crystal & symmetry & case & method & remark & result \\
\hline
Be2Zn3SSe4 & I-4m2 & - & DFT-PBEsol & - & K$_0$ 73 GPa \\
Rh$_3$Ni & R$\bar{3}$m & - & PBEsol+DMFT & - & maximum dynamically screened moment of a d shell in the paramagnetic state 0.268 Bohr magnetons; largest instantaneous d-electron local moment 1.312 Bohr magnetons; quasiparticle mass renormalisation 1.502 \\
CdHgZn2S4 & I-42m & - & DFT-PBEsol & - & E$_{form}$ -0.61 eV per atom \\
V2AlN & P63/mmc & - & DFT-PBEsol & - & elastic stiffness coefficient c$_{33}$ 358.0 GPa; elastic stiffness coefficient c$_{44}$ 152.8 GPa; Poisson's ratio from the Hill-averaged bulk and shear moduli 0.209; polycrystalline longitudinal elastic wave velocity v$_l$ 8.492 km s⁻¹; isotropic aggregate V$_S$ 5.150 km s⁻¹; Debye temperature derived from elastic moduli 752.7 K \\
Cr2SnC & R3m & - & DFT-r2SCAN & - & polycrystalline longitudinal elastic wave velocity v$_l$ 5.192 km s⁻¹; isotropic aggregate V$_S$ 3.118 km s⁻¹; Debye temperature derived from elastic moduli 430.3 K \\
Pb2STe & R3m & -1% biaxial strain in the (0001) plane & DFT-r2SCAN & - & ε$_⊥$ (normal to the (0001) plane) 1.053 % \\
CsRbNiBr5 & Imm2 & on the lattice of CsRbNiCl5 & WC & - & magnetic moment 0.12 Bohr magnetons per atom \\
lithium niobite (LiNbO$_2$) & - & -3.6% uniaxial strain along [11-20], other dimensions held & DFT-r2SCAN & - & hole eff. mass (directional harmonic avg.) 0.717 m_e; strain energy 19.55 meV atom⁻¹; axial stress under uniaxial loading (tensile positive) -18.44 GPa \\
AgCuCoSn & Pmmm & +4.5% shear strain between [010] and [100] & DFT-HSE06 & - & density of electronic states g(E) within roughly 0.2 eV on either side of the Fermi level 0.354 states/eV per atom; average electron speed at the Fermi level 5.943 10⁵ m/s; strain energy 9.010 meV atom⁻¹; shear stress τ 4.340 GPa \\
SnC$_9$Si$_2$ & P$\bar{4}$m2 & - & DFT-HSE06 & doubtful: it includes the strain energy of another functional's geometry & E$_{form}$ 0.76 eV per atom \\
In$_2$Al$_3$AsP$_4$ & R3m & - & HISS & - & mean atomic volume 22.6 Å3/atom \\
Mg3La3Pt2Ag & P-62m & - & HSE03 & - & computed bandgap energy 0.00 eV \\
Cd$_2$Al$_2$Se$_3$Te$_2$ & P$\bar{3}$m1 & - & HSE06+D3 & - & computed bandgap energy 1.81 eV \\
YKCs$_2$Br$_6$ & Fm$\bar{3}$m, No. 225 & (001) in-plane biaxial strain of +2.4% & DFT-r2SCAN & - & computed lowest direct band-gap energy E$_{dir}$ 4.868 eV \\
TaTiN & P4/nmm & - & optB88-vdW & - & density of electronic states g(E) within roughly 0.2 eV on either side of the Fermi level 0.911 states/eV per atom \\
EuMg$_5$ & F$\bar{4}$3m & - & DFT-r2SCAN & - & density of electronic states g(E) within roughly 0.2 eV on either side of the Fermi level 0.883 states/eV per atom; spin polarization around the Fermi energy 36.37 %; maximum atom-resolved spin moment 6.590 Bohr magnetons; energy per atom referenced to the P6/mmm structure 25.69 meV atom⁻¹ \\